formula; symmetry; system; theory; result
BaNb2O4; P63/mmc; -; r2SCAN meta-GGA; total magnetic moment per atom 0.00 μB/atom
monoclinic WMoSe4; Pm, No. 6; -; the RPA on parting layers (on PBEsol's orbitals, with r2SCAN+rVV10's spacing and relaxation); ACFDT-RPA exfoliation energy E_exf 21.4 meV/Å^2
monoclinic (CO2)(TeF6); P2/m, No. 10; (12-1) slab; r2SCAN+rVV10; surface energy γ 0.12 J/m^2
cubic LuNi; Pm-3m, No. 221; -; r2SCAN meta-GGA; B_0 105 GPa